DFT results

When the nearest metal to an H on metal at an O vacancy holding one H (charge -1; with two electrons trapped on metals) in a-In–Ga–Zn–O with cation ratio In:Ga:Zn = 3:1:1 is calculated with r2SCAN ΔSCF (remark: not checked against measurements; a learned potential made the glass; without the cell's charged background, about 0.2 eV higher per unit of positive charge; most sites may ionize in a larger cell; most sites are probably less stable than at charge +1), the mean shift in Zn 2p core-electron binding energy (ΔCEBE) across 5 sites where the atom is zinc, measured from that element's average in the defect-free film is 0.05 eV, the Zn 2p BE shift vs. the defect-free film's Zn mean (lowest of 5 Zn sites) is -0.33 eV and the Zn 2p core-level binding energy shift relative to the Zn average in the defect-free film (maximum over 5 sites where the atom is Zn) is 0.86 eV.

We ran harmonic transition-state theory on optB88-vdW//rev-vdW-DF2 on cyclo[CCHCHCHCH]_ads → cyclo[CCCHCHCH]_ads + H_ads at the Ni/Si-terminated NiSi(111) surface (remark: the same calculation in rev-vdW-DF2 missed its lab check on barriers) and found that its log10 of the forward rate constant in s⁻¹ at 200 °C is 5.1, its log10 of the forward rate constant in s⁻¹ at 300 °C is 6.6, its log10 of the forward rate constant in s⁻¹ at 400 °C is 7.6 and its lg(k_rev/s⁻¹) at 300 °C, site-normalised, unit coverages is 0.7.

We ran r2SCAN on r2SCAN+rVV10 geometries on a freestanding HfO2 membrane with (101) faces and 6 cation layers, derived from the tetragonal P42/nmc polymorph (indexed on a 3.6 × 3.6 × 5.2 Å cell, bare, doped with 1 Zr for Hf per 45 Å² cell, dopants in the second cation layer) (remark: not checked against measurements; the doped film is only metastable) and found that its solution energy (taking up monoclinic ZrO2 and giving off monoclinic HfO2) is -0.050 eV per Zr and its change in the vacuum level difference across the slab relative to the undoped slab (surface closer to the dopants minus surface farther away) is 0.00 eV.

We ran DFT-HSE06 on interstitial As in wurtzite BeO in P63mc (remark: the guest may have taken a host atom's site; this charge state isn't settled) and found that its dNN(As–Be) at q = -3 is 1.98 Å.

We ran DFT-HSE06 on the nitrogen-on-oxygen substitutional defect in InGaZnO4 (amorphous) (3-fold O site, pre-defect distances 1.89/1.89 Å to Ga and 2.20 Å to In) (remark: a learned potential made the glass; not checked against measurements, and a related check on crystals missed; the RPA puts such levels lower in energy; one site in one model) and found that its (+/−) charge transition level below the CBM is 0.65 eV.

When Y-substituted Pbca Hf0.5Zr0.5O2 (antipolar orthorhombic), Y/(all cations) = 6.25%, compensating O vacancy site fraction = 1.56% (lattice-matched to the polar phase's (111) plane under +3% biaxial strain, own minimum-energy orientation, cation disorder from a single Hf15Zr15Y2O63 SQS) is calculated with r2SCAN+rVV10 (remark: not checked against measurements), the energy referenced to the polar Pca21 film is -4.1 meV per formula unit.

We ran LAK ΔSCF on r2SCAN geometries on an O atom (bonded to 1 Ti at 1.94 Å and 2 Hf at 2.02 to 2.29 Å; 5.2 Å from the defect's centre; 2.0 Å into the monoclinic HfO2(010) from the electrode's outer plane) at an O vacancy (4.3 Å into the monoclinic HfO2(010) from the electrode's outer plane) in a stack of O-enriched TiN(001)/monoclinic HfO2(010)/TiN(001) heterostructure (O excess of 3.7 nm⁻²) (remark: atoms' shifts narrowly missed their lab check; one small model of the interface; includes a wider rearrangement of the stack; the oxide's binding energies are probably too high) and found that its O 1s core-level binding energy referenced to EF and calibrated against one experimental peak is 530.33 eV.

When the electron-induced dipolar dissociation of gaseous HfCl(OH) into HfCl⁺ and OH⁻ is calculated with r2SCAN-D4//ωB97X-D3(BJ) (remark: not checked against measurements; the spin-orbit correction may lower a closed shell slightly too much), the thermochemical reaction threshold ΔE(0 K) is 11.00 eV.